Calculated properties

## SiH(CH3)3* → Si(CH3)3* + H* on Mo(110) precovered with 7.1 CH3/nm², supercell area of 1.12 nm²
harmonic transition-state theory on r²SCAN+rVV10//rev-vdW-DF2 results
remark: the same calculation in rev-vdW-DF2 missed its lab check on clean surfaces' barriers; may be too fast, as any rise to the separated fragments isn't counted
log₁₀ of the forward rate constant k_f (s⁻¹) at 200 °C: 7.1
log₁₀ of the forward rate constant k_f (s⁻¹) at 300 °C: 7.8
log₁₀ of the forward rate constant k_f (s⁻¹) at 400 °C: 8.2

## conversion of surface-bound cyclo[CCH(O)CH2CH2CCHCH2CH2] to cyclo[CCH(O)CH2CH2CCHCHCH2] by O adatoms, with OH* as co-product, on Rh(100)
harmonic transition-state theory on r²SCAN+rVV10//rev-vdW-DF2 results
remark: the same calculation in rev-vdW-DF2 missed its lab check on barriers; a lower path, on which other bonds change too, may exist
common logarithm of the rate constant of the forward reaction in s⁻¹ per site, at 200 °C and unit coverages: -2.2
common logarithm of the rate constant of the forward reaction in s⁻¹ per site, at 300 °C and unit coverages: 0.4
common logarithm of the rate constant of the forward reaction in s⁻¹ per site, at 400 °C and unit coverages: 2.3
log10 of the site-normalized backward rate constant in s⁻¹ at unit coverages, 300 °C: -4.7

## breakup of the adsorbed acetylacetonate complex Al(N(CH3)2)(acac) into the adsorbates Al(acac) and N(CH3)2 on aluminum/ruthenium-terminated RuAl(110), acac: acetylacetonate
harmonic transition-state theory on optB88-vdW//rev-vdW-DF2 results
remark: the same calculation in rev-vdW-DF2 missed its lab check on barriers
log₁₀ of the forward rate constant k_f (s⁻¹) at 200 °C: 3.0
log₁₀ of the forward rate constant k_f (s⁻¹) at 300 °C: 4.6
log₁₀ of the forward rate constant k_f (s⁻¹) at 400 °C: 5.7
log10 of the site-normalized backward rate constant in s⁻¹ at unit coverages, 300 °C: 9.6

## the reaction Ru(CH2CHCHCH2)(PhEt)* → Ru(CH2CHCHCH2)* + PhEt* on Ru(10-11), PhEt: ethylbenzene
harmonic transition-state theory on r²SCAN+rVV10//rev-vdW-DF2 results
remark: the same calculation in rev-vdW-DF2 missed its lab check on barriers; an adsorbate's ring lies on the surface, and has nearly left its metal
log₁₀ of the forward rate constant k_f (s⁻¹) at 200 °C: 11.9
log₁₀ of the forward rate constant k_f (s⁻¹) at 300 °C: 12.0
log₁₀ of the forward rate constant k_f (s⁻¹) at 400 °C: 12.0